Computed values

1. FeNiB$_2$(100) surface (space group #31), d$_{slab}$ = 4.6 Å: GGA-PBEsol (remark: doubtful) electron work function 5.2 eV